crystal & system & theory & remark & result \\
\hline
amorphous In-Ga-Zn-O (In:Ga:Zn = 1:1:2) & 18 In atoms, quenched sample no. 1, free of defects & r²SCAN & not checked against measurements; a learned potential made the glass & mean initial-state ΔE$_B$(In 1s) for the 5 sites with In–O coordination number 5 (zero at the mean of all In sites) 0.01 eV; mean initial-state ΔE$_B$(In 1s) for the 11 sites with In–O coordination number 6 (zero at the mean of all In sites) -0.08 eV \\
amorphous InGaZnO4 of low density (4.75 g/cm³) & 24 In atoms, defect-free, quenched sample 2 & r²SCAN & not checked against measurements; a learned potential made the glass & mean initial-state ΔE$_B$(In 1s) for the 4 sites with In–O coordination number 4 (zero at the mean of all In sites) 0.11 eV; mean initial-state ΔE$_B$(In 1s) for the 15 sites with In–O coordination number 5 (zero at the mean of all In sites) -0.01 eV; mean initial-state ΔE$_B$(In 1s) for the 5 sites with In–O coordination number 6 (zero at the mean of all In sites) -0.05 eV \\
amorphous In-Ga-Zn-O (In:Ga:Zn = 2:1:2) & 28 In atoms, quenched sample no. 1, free of defects & r²SCAN & not checked against measurements; a learned potential made the glass & mean initial-state ΔE$_B$(In 1s) for the 16 sites with In–O coordination number 5 (zero at the mean of all In sites) 0.01 eV; mean initial-state ΔE$_B$(In 1s) for the 9 sites with In–O coordination number 6 (zero at the mean of all In sites) -0.02 eV \\
amorphous In-Ga-Zn-O (In:Ga:Zn = 4:2:3) & 32 In atoms, quenched sample no. 4, free of defects & r²SCAN & not checked against measurements; a learned potential made the glass & mean initial-state ΔE$_B$(In 1s) for the 14 sites with In–O coordination number 5 (zero at the mean of all In sites) 0.06 eV; mean initial-state ΔE$_B$(In 1s) for the 17 sites with In–O coordination number 6 (zero at the mean of all In sites) -0.09 eV \\